DFT (r2SCAN) gives post-perovskite Fe2O3 (Cmcm) (-0.8% biaxial strain in the (001) plane) a lattice constant a of 2.811 Å, a lattice constant b of 9.328 Å, a lattice constant c of 7.283 Å, a density of 5.554 g/cm³, a mean distance to the nearest neighbour of 1.997 Å and a shortest distance from Fe to its first shell of neighbours of 1.995 Å. Experiment gives unstrained Fe2O3 (α (hematite), R-3c) a density of 5.26 g/cm³. DFT (r2SCAN) predicts that Nb₃Hf₂Ta₃C₈ (P2/m, no. 10) has a lowest optical phonon at the zone centre (negative if imaginary) of 90.56 cm⁻¹. hybrid DFT (HSE06) gives In₃GaAl₃P₇ (R3m, no. 160) ((0001) in-plane biaxial strain of +2%) a calculated smallest direct gap of 1.836 eV, an energy relative to the unstrained cell of 9.215 meV/atom and a mean in-plane stress, positive in tension of 3.253 GPa. DFT (LDA) predicts that FePd₂Ga (P4/mmm, no. 123) has a volume of 13 Å³/atom.